Within r²SCAN, MgIn2Sn (P4/mmm) is found to have a formation energy from the elements of -0.02 eV per atom.